Calculated properties

compound & space group & functional & electron mean free path at 300 K [nm] \\
\hline
tetragonal NbScH$_{4}$ & P4/mmm & phonons alone in PBEsol, at 300 K & 9.1 \\
tetragonal Mo$_{2}$NbN & P4/nmm & phonons alone in PBEsol, at 300 K & 13.9 \\
BaNi2P2 & I4/mmm & phonons alone in PBEsol, at 300 K & 3.8 \\
hexagonal GaVHfC & P$\bar{6}$m2 & phonons alone in PBEsol, at 300 K & 4.1 \\
rock-salt YSe & Fm-3m & phonons alone in PBEsol, at 300 K & 3.8 \\
tetragonal RuLaSi & P4/nmm & phonons alone in r2SCAN, at 300 K & 3.1 \\
trigonal barium disilicide & P$\bar{3}$m1 & phonons alone in PBEsol, at 300 K & 8.3 \\
rhombohedral Ga$_{2}$Nb$_{2}$C & R$\bar{3}$m & phonons alone in PBEsol, at 300 K & 3.3 \\
trigonal K$_{3}$H & P$\bar{3}$m1 & phonons alone in PBEsol, at 300 K & 19.1 \\
Sr2Cd2I & P63/mmc & phonons alone in PBEsol, at 300 K & 7.3 \\
CuSe & P63mc & phonons alone in PBEsol, at 300 K & 4.6 \\
hexagonal Zr$_{3}$C & P6$_{3}$/mmc & phonons alone in PBEsol, at 300 K & 7.4 \\
tetragonal PbPd$_{4}$Li$_{3}$ & P4/mmm & phonons alone in PBEsol, at 300 K & 18.8 \\
Rh$_{2}$Lu Laves phase & - & phonons alone in PBEsol, at 300 K & 5.8 \\
half-Heusler BiNiZr & - & phonons alone in PBEsol, at 300 K & 2.6 \\
AuCu3-type YIn3 & Pm-3m & phonons alone in PBEsol, at 300 K & 9.8 \\
L12 In$_{3}$Sc & - & phonons alone in PBEsol, at 300 K & 8.6 \\
orthorhombic Ga$_{2}$Mg & Imma & phonons alone in PBEsol, at 300 K & 5.5 \\
A15 V3Ir & Pm-3n & phonons alone in PBEsol, at 300 K & 5.5 \\
gamma-CuTi & P4/nmm & phonons alone in PBEsol, at 300 K & 6.8 \\
rhombohedral Hf$_{3}$N & R$\bar{3}$c & phonons alone in PBEsol, at 300 K & 2.8 \\
rhombohedral AuPt & R$\bar{3}$m & phonons alone in PBEsol, at 300 K & 26.6 \\
PtIn2 & Fm-3m & phonons alone in PBEsol, at 300 K & 17.3 \\
LuScAu2Ge2 & P3m1 & phonons alone in PBEsol, at 300 K & 28.5 \\
tetragonal CdPt$_{5}$P & P4/mmm & phonons alone in PBEsol, at 300 K & 12.5 \\
tetragonal Pd$_{5}$LiSe & P4/mmm & phonons alone in PBEsol, at 300 K & 10.9 \\
Ca2MgAg3 & R-3m & phonons alone in PBEsol, at 300 K & 14.1 \\
ScWTcOs & F-43m & phonons alone in PBEsol, at 300 K & 43.2 \\
ζ′-SnAu$_{5}$ & - & phonons alone in PBEsol, at 300 K & 10.2 \\
cubic GaCa$_{2}$Li & Fm$\bar{3}$m & phonons alone in PBEsol, at 300 K & 6.3 \\
orthorhombic Ir$_{2}$TcW & Pmm2 & phonons alone in PBEsol, at 300 K & 11.8 \\
CrB-type niobium monoboride & Cmcm & phonons alone in PBEsol, at 300 K & 17.1 \\